DFT results

Crystal, Symmetry, Theory, Calculated bandgap energy [eV]
BaMnRuP2, P4/nmm, r2SCAN, 0.00